Simulation summary

Within r2SCAN, near-interfacial O_i defect in an a-HfO2/a-InGa3Zn2O8 stack (5.9 Å into the amorphous InGa3Zn2O8 from interface 1, bonded to 1 Ga + 1 O + 1 Zn at charge 0, bonded to 3 Ga at charge -2) (remark: one site in one model; the glass itself may hold the carrier; includes a wider rearrangement of the stack; not converged with the cell's size; its depth differs with its charge; the same calculation in HSE06 missed its lab check) is found to have a transition level above valence band of amorphous InGa3Zn2O8 (0/-2) of 0.84 eV.